Computed values

With HSE, we obtain for Nb4V2CN5 [P3m1] a density of states within about 0.4 eV of the Fermi level of 0.223 states/eV per atom.